{"compound": "Mn4GeSiC2", "space_group": "P-6m2", "method": "r2SCAN", "Im ε_inter at ħω = 0.5 eV": 13, "Im ε_inter at ħω = 0.75 eV": 23, "Im ε_inter at ħω = 1 eV": 36, "Im ε_inter at ħω = 1.25 eV": 31, "Im ε_inter at ħω = 1.5 eV": 33, "Im ε_inter at ħω = 2 eV": 30}
{"compound": "BaZrBi2 intermetallic", "space_group": "R-3m", "method": "r2SCAN+rVV10", "Im ε_inter at ħω = 3 eV": 10, "Im ε_inter at ħω = 5 eV": 7.3}
{"compound": "CaMg2In4", "space_group": "I4/mmm", "method": "r2SCAN", "Im ε_inter at ħω = 0.5 eV": 83, "Im ε_inter at ħω = 0.75 eV": 58, "Im ε_inter at ħω = 1 eV": 42, "Im ε_inter at ħω = 1.25 eV": 31, "Im ε_inter at ħω = 1.5 eV": 24, "Im ε_inter at ħω = 2 eV": 24}
{"compound": "Zr2Ta3Ru", "space_group": "P63/mmc", "method": "r2SCAN", "Im ε_inter at ħω = 0.5 eV": 67, "Im ε_inter at ħω = 0.75 eV": 55, "Im ε_inter at ħω = 1 eV": 52, "Im ε_inter at ħω = 1.25 eV": 47, "Im ε_inter at ħω = 1.5 eV": 39, "Im ε_inter at ħω = 2 eV": 29}
{"compound": "Ti2CoPd intermetallic", "space_group": "P4/mmm", "method": "r2SCAN", "Im ε_inter at ħω = 3 eV": 17, "Im ε_inter at ħω = 5 eV": 11}
{"compound": "magnesium manganese tantalum nitride Mg4MnTa3N8", "space_group": "R-3m", "method": "r2SCAN", "Im ε_inter at ħω = 3 eV": 3.6, "Im ε_inter at ħω = 5 eV": 3.4}
{"compound": "Nb14WGa intermetallic", "space_group": "P4/mmm", "method": "r2SCAN", "Im ε_inter at ħω = 3 eV": 18, "Im ε_inter at ħω = 5 eV": 18}
{"compound": "SrRh4Sn6", "space_group": "I-42m", "method": "r2SCAN", "Im ε_inter at ħω = 0.5 eV": 21, "Im ε_inter at ħω = 0.75 eV": 16, "Im ε_inter at ħω = 1 eV": 15, "Im ε_inter at ħω = 1.25 eV": 11, "Im ε_inter at ħω = 1.5 eV": 13, "Im ε_inter at ħω = 2 eV": 26}
{"compound": "Sc3RuPd2Ga3", "space_group": "P-62m", "method": "r2SCAN", "Im ε_inter at ħω = 0.5 eV": 52, "Im ε_inter at ħω = 0.75 eV": 44, "Im ε_inter at ħω = 1 eV": 37, "Im ε_inter at ħω = 1.25 eV": 22, "Im ε_inter at ħω = 1.5 eV": 18, "Im ε_inter at ħω = 2 eV": 16}
{"compound": "Ta3Nb3Rh2", "space_group": "R32", "method": "r2SCAN", "Im ε_inter at ħω = 0.5 eV": 98, "Im ε_inter at ħω = 0.75 eV": 76, "Im ε_inter at ħω = 1 eV": 56, "Im ε_inter at ħω = 1.25 eV": 50, "Im ε_inter at ħω = 1.5 eV": 51, "Im ε_inter at ħω = 2 eV": 36}
{"compound": "CaMg3Ga2", "space_group": "Immm", "method": "r2SCAN", "Im ε_inter at ħω = 0.5 eV": 34, "Im ε_inter at ħω = 0.75 eV": 21, "Im ε_inter at ħω = 1 eV": 20, "Im ε_inter at ħω = 1.25 eV": 22, "Im ε_inter at ħω = 1.5 eV": 32, "Im ε_inter at ħω = 2 eV": 33}
{"compound": "Rh2PtSn4 intermetallic", "space_group": "R-3m", "method": "r2SCAN", "Im ε_inter at ħω = 0.5 eV": 44, "Im ε_inter at ħω = 0.75 eV": 49, "Im ε_inter at ħω = 1 eV": 26, "Im ε_inter at ħω = 1.25 eV": 19, "Im ε_inter at ħω = 1.5 eV": 15, "Im ε_inter at ħω = 2 eV": 12}
{"compound": "AgGa2Al intermetallic", "space_group": "R3m", "method": "r2SCAN", "Im ε_inter at ħω = 0.5 eV": 117, "Im ε_inter at ħω = 0.75 eV": 92, "Im ε_inter at ħω = 1 eV": 78, "Im ε_inter at ħω = 1.25 eV": 62, "Im ε_inter at ħω = 1.5 eV": 50, "Im ε_inter at ħω = 2 eV": 25}
{"compound": "Ni3PtAl4", "space_group": "P4/mmm", "method": "r2SCAN", "Im ε_inter at ħω = 0.5 eV": 49, "Im ε_inter at ħω = 0.75 eV": 18, "Im ε_inter at ħω = 1 eV": 7.6, "Im ε_inter at ħω = 1.25 eV": 5.6, "Im ε_inter at ħω = 1.5 eV": 5.3, "Im ε_inter at ħω = 2 eV": 6.7}
{"compound": "Sr6RhPt intermetallic", "space_group": "P-31c", "method": "r2SCAN", "Im ε_inter at ħω = 0.5 eV": 56, "Im ε_inter at ħω = 0.75 eV": 34, "Im ε_inter at ħω = 1 eV": 25, "Im ε_inter at ħω = 1.25 eV": 20, "Im ε_inter at ħω = 1.5 eV": 13, "Im ε_inter at ħω = 2 eV": 8.0}
{"compound": "magnesium gallium silicide Mg8Ga2Si", "space_group": "C2/m", "method": "r2SCAN", "Im ε_inter at ħω = 0.5 eV": 42, "Im ε_inter at ħω = 0.75 eV": 23, "Im ε_inter at ħω = 1 eV": 30, "Im ε_inter at ħω = 1.25 eV": 37, "Im ε_inter at ħω = 1.5 eV": 43, "Im ε_inter at ħω = 2 eV": 37}
{"compound": "LaMgCu intermetallic", "space_group": "C2/m", "method": "r2SCAN", "Im ε_inter at ħω = 3 eV": 8.3, "Im ε_inter at ħω = 5 eV": 5.9}
{"compound": "Zr5AgIn4 intermetallic", "space_group": "P4/mmm", "method": "r2SCAN", "Im ε_inter at ħω = 0.5 eV": 66, "Im ε_inter at ħω = 0.75 eV": 46, "Im ε_inter at ħω = 1 eV": 34, "Im ε_inter at ħω = 1.25 eV": 20, "Im ε_inter at ħω = 1.5 eV": 16, "Im ε_inter at ħω = 2 eV": 16}
{"compound": "titanium niobium arsenide TiNbAs", "space_group": "Pmmn", "method": "r2SCAN", "Im ε_inter at ħω = 3 eV": 18, "Im ε_inter at ħω = 5 eV": 12}
{"compound": "Ca3MgSc3Se8", "space_group": "R-3m", "method": "r2SCAN", "Im ε_inter at ħω = 3 eV": 3.1, "Im ε_inter at ħω = 5 eV": 7.0}
{"compound": "scandium magnesium rhodium silicide Sc2MgRh5Si2", "space_group": "P4/mbm", "method": "r2SCAN", "Im ε_inter at ħω = 3 eV": 12, "Im ε_inter at ħω = 5 eV": 8.5}
{"compound": "francium potassium nitride FrKN4", "space_group": "I4_1/amd", "method": "r2SCAN", "Im ε_inter at ħω = 3 eV": 0.37, "Im ε_inter at ħω = 5 eV": 0.20}
{"compound": "La5Sn2N2", "space_group": "P4/mmm", "method": "r2SCAN+rVV10", "Im ε_inter at ħω = 3 eV": 13, "Im ε_inter at ħω = 5 eV": 7.1}
{"compound": "Y3Pt2Sn4", "space_group": "C2/m", "method": "r2SCAN", "Im ε_inter at ħω = 0.5 eV": 76, "Im ε_inter at ħω = 0.75 eV": 54, "Im ε_inter at ħω = 1 eV": 28, "Im ε_inter at ħω = 1.25 eV": 20, "Im ε_inter at ħω = 1.5 eV": 20, "Im ε_inter at ħω = 2 eV": 15}
{"compound": "Ca2AgAu3Ga4 intermetallic", "space_group": "P-4m2", "method": "r2SCAN", "Im ε_inter at ħω = 3 eV": 5.1, "Im ε_inter at ħω = 5 eV": 6.1}
{"compound": "KEuPd4 intermetallic", "space_group": "F-43m", "method": "r2SCAN", "Im ε_inter at ħω = 0.5 eV": 39, "Im ε_inter at ħω = 0.75 eV": 20, "Im ε_inter at ħω = 1 eV": 21, "Im ε_inter at ħω = 1.25 eV": 22, "Im ε_inter at ħω = 1.5 eV": 26, "Im ε_inter at ħω = 2 eV": 15}
{"compound": "Ba2SrAg2 intermetallic", "space_group": "P4/mbm", "method": "r2SCAN", "Im ε_inter at ħω = 0.5 eV": 57, "Im ε_inter at ħω = 0.75 eV": 45, "Im ε_inter at ħω = 1 eV": 36, "Im ε_inter at ħω = 1.25 eV": 22, "Im ε_inter at ħω = 1.5 eV": 15, "Im ε_inter at ħω = 2 eV": 7.2}
{"compound": "Y4NiAl intermetallic", "space_group": "P2_1/m", "method": "r2SCAN", "Im ε_inter at ħω = 0.5 eV": 65, "Im ε_inter at ħω = 0.75 eV": 44, "Im ε_inter at ħω = 1 eV": 36, "Im ε_inter at ħω = 1.25 eV": 28, "Im ε_inter at ħω = 1.5 eV": 21, "Im ε_inter at ħω = 2 eV": 17}
{"compound": "Sr2Ni3CuSn4 intermetallic", "space_group": "P-4m2", "method": "r2SCAN", "Im ε_inter at ħω = 0.5 eV": 71, "Im ε_inter at ħω = 0.75 eV": 39, "Im ε_inter at ħω = 1 eV": 26, "Im ε_inter at ħω = 1.25 eV": 19, "Im ε_inter at ħω = 1.5 eV": 17, "Im ε_inter at ħω = 2 eV": 9.4}
{"compound": "Sc4SbAsTe2", "space_group": "P2/m", "method": "r2SCAN", "Im ε_inter at ħω = 3 eV": 9.9, "Im ε_inter at ħω = 5 eV": 8.3}
{"compound": "lanthanum platinum silicide La3Pt3Si7", "space_group": "Amm2", "method": "r2SCAN", "Im ε_inter at ħω = 3 eV": 14, "Im ε_inter at ħω = 5 eV": 8.3}
{"compound": "Pt2Zn", "space_group": "C2/m", "method": "r2SCAN", "Im ε_inter at ħω = 3 eV": 15, "Im ε_inter at ħω = 5 eV": 5.9}